At the PET-MAD-S 1.6 (machine-learned potential) level, Ta2SiGe3 (P3m1) (remark: doubtful: it relaxed to a cell whose proportions differ from the given one's by over 8%) shows a formation energy of 0.73 eV per atom.